Computed values

cyclic CH2CH2CH2CHCH adsorbed on the Pt(111) surface / rev-vdW-DF2 / shortest bond from adsorbate C to surface Pt: 2.12 Å / longest C-C bond length within the adsorbate: 1.53 Å